{"compound": "TiSnTaS₆", "space_group": "P3m1", "method": "LDA", "theoretical band gap [eV]": 0.0}
{"compound": "Zn2HfO4", "space_group": "Imma", "method": "HSE06", "theoretical lowest direct band-gap energy E_dir [eV]": 4.349}
{"compound": "TiNbAl₆", "space_group": "Cmmm", "method": "PBEsol", "frequency of the lowest Γ-point optical mode (negative values denote imaginary frequencies) [cm⁻¹]": 164.8, "e-ph coupling constant": 0.122, "300 K electron mean free path [nm]": 17.68}
{"compound": "AgCuFe₂O₄", "space_group": "P6̄m2", "method": "PBEsol", "C13 [GPa]": 123.7, "C44 [GPa]": 28.28, "maximum spin magnetic moment on a single atom [μ_B]": 0.980, "Poisson's ratio (Voigt–Reuss–Hill average)": 0.434}
{"compound": "Mg₄ZnS₄Te", "space_group": "Imm2", "method": "GAM", "remark": "doubtful", "directionally averaged hole effective mass (harmonic mean) [m_e]": 0.621}
{"compound": "LaRhSn₃", "space_group": "I4mm", "method": "PET-OMAD-S (machine-learned potential)", "Hill-averaged shear modulus G_H [GPa]": 11.77, "polycrystalline Young's modulus (Hill) [GPa]": 33.69, "C11 [GPa]": 111.5, "C12 [GPa]": 66.55, "C13 [GPa]": 62.74, "C33 [GPa]": 121.6}
{"compound": "CaLa₂Zn₃", "space_group": "P4/mmm", "method": "r2SCAN", "frequency of the lowest Γ-point optical mode (negative values denote imaginary frequencies) [cm⁻¹]": 64.65}
{"compound": "MgHgTeSe", "space_group": "Cm", "method": "r2SCAN", "unit cell dimension a [angstrom]": 14.75, "length of lattice vector b [angstrom]": 4.474, "lattice parameter c [angstrom]": 7.635, "crystallographic density D_x [g cm⁻³]": 5.790, "mean NN distance [angstrom]": 2.667, "lattice parameter β (conventional cell) [degrees]": 100.7}
{"compound": "Sc2ZrAlC", "space_group": "P4/mmm", "method": "r2SCAN", "phonon contribution to the basal-plane electrical resistivity at 300 K [micro-ohm cm]": 28.08, "phonon contribution to the c-axis resistivity at 300 K [micro-ohm cm]": 20.13, "e-ph coupling constant": 0.207, "300 K electron mean free path [nm]": 8.858}
{"compound": "Cs₂ScInI₄Br₂", "space_group": "P1̄", "method": "r2SCAN", "frequency of the lowest Γ-point optical mode (negative values denote imaginary frequencies) [cm⁻¹]": 15.96, "orientationally averaged electronic relative permittivity ε_r,∞": 4.102, "direction-averaged n(0)": 2.025}
{"compound": "CrCoNi2", "space_group": "P4/mmm", "system": "on the lattice of CrCoPt2", "method": "MACE-MPA-0 (machine-learned potential)", "remark": "without LO-TO splitting", "highest Γ-point phonon frequency [cm⁻¹]": 165}
{"compound": "Y2BiSbO8", "space_group": "Cmmm", "method": "PBEsol", "Debye temperature Θ_D from the average sound velocity [K]": 453.4}
{"compound": "Ti₃MoCuNi", "space_group": "I4/mmm", "method": "HSEsol", "volume per atom [Å^3/atom]": 14}
{"compound": "MgCd3Hg2S6", "space_group": "P3m1", "method": "PET-OMAD-S (machine-learned potential)", "C44 [GPa]": 13.40, "Poisson's ratio (Voigt–Reuss–Hill average)": 0.381, "longitudinal wave velocity of the polycrystalline aggregate [km s⁻¹]": 3.842, "aggregate shear-wave velocity V_S [km s⁻¹]": 1.687, "Debye temperature Θ_D from the average sound velocity [K]": 195.1}
{"compound": "Zr₃S₂Se₄", "space_group": "P3m1", "method": "rVV10", "directionally averaged hole effective mass (harmonic mean) [m_e]": 0.271, "Hill-averaged shear modulus G_H [GPa]": 22.79, "polycrystalline Young's modulus (Hill) [GPa]": 56.61, "C11 [GPa]": 113.5, "C12 [GPa]": 25.35}
{"compound": "SrMg3SnN4", "space_group": "Cm", "method": "SevenNet-0 (machine-learned potential)", "formation energy from the elements [eV/atom]": -0.6}